Simulation summary

B2GP-PLYP-D3(BJ)//ωB97X-D3(BJ) gives the splitting of a free SiClBrI₂ molecule into neutral SiClBrI and I fragments (remark: not checked against measurements) a BDE at 0 K of 2.93 eV.
ωB97M-V//ωB97X-D3(BJ) gives the splitting of a free PH₂(OH) molecule into neutral PH(OH) and H fragments (remark: not checked against measurements) a BDE at 0 K of 3.25 eV.